Computed values

compound, system, theory, remark, result
V_O–2H complex near the interface of a-HfO2 on a-SiO2, 5.5 Å into the amorphous HfO2 from interface 1, HISS, one site in one model; the passivant doesn't stay bonded at the defect; the same calculation in HSE06 missed its lab check, thermodynamic charge-state transition energy (+4/+2) measured from the valence band top of amorphous HfO2 3.46 eV
a-HfO2/a-Al2O3 interface with a nearby oxygen vacancy, 5.0 Å into the amorphous Al2O3 from interface 1, DFT-HSE06, one site in one model; the defect moves or rebonds away from this site; an unsure charge correction; a lower structure may be missing; this method missed its lab check, thermodynamic charge-state transition energy (+2/0) measured from the valence band top of amorphous HfO2 3.95 eV